Simulation summary

formula & theory & bulk modulus K [GPa] & experiment \\
\hline
black phosphorus & r2SCAN+D3(BJ) & 35 & bulk modulus = 30.4 GPa (black, 298 K, isothermal) \\